Calculations on the reaction Ru(Me-amd)2(CO)2* + O* → Ru(Me-amd)2(CO)* + CO2* on Ru(10-11) (Me-amd: N,N'-dimethylacetamidinate) with harmonic transition-state theory on rev-vdW-DF2 (remark: this method missed its lab check on barriers; only an estimate, as no saddle converged) yield a log10 of the forward rate constant in s⁻¹ (200 °C, per site at unit coverages) of -5.1, a log10 of the forward rate constant in s⁻¹ (300 °C, per site at unit coverages) of -2.0, a log10 of the forward rate constant in s⁻¹ (400 °C, per site at unit coverages) of 0.3 and a log10 of the backward rate constant in s⁻¹ (300 °C, per site at unit coverages) of 2.0.